Simulation summary

amorphous InGaZnO<sub>4</sub> with a low mass density of 5.24 g cm⁻³, In atom (bonded to 6 O; 3.86 Å from the defect) at an O vacancy holding one H (charge -1; as H on metal; the missing O was bonded to 2 In and 1 Ga; nearest metals Ga at 1.8 Å, In at 2.2 Å, In at 2.5 Å, Ga at 3.2 Å and In at 3.5 Å)
functional: r2SCAN
remark: not checked against measurements; a learned potential made the glass; metals trap two of the electrons, and in HSE06 such forms are almost never as stable as charge +1; includes a lasting rearrangement of the glass; without the cell's charged background, about 0.2 eV higher per unit of positive charge; with the core hole its sign may differ
initial-state In 1s core-level binding energy shift relative to the In average in the defect-free film: -0.09 eV
defect-induced initial-state shift in the In 1s binding energy of the same atom: -0.10 eV